Simulation summary

triclinic Ag$_{2}$BeSe$_{3}$SnTe (P1, no. 1)
functional: SOGGA
enthalpy of mixing ΔH$_{mix}$ from the I$\bar{4}$ end members BeAg$_{2}$SnSe$_{4}$ and BeAg$_{2}$SnTe$_{4}$: 6.845 meV per atom